* YScN2 (R-3m): LDA cell volume per atom 12 Å^3/atom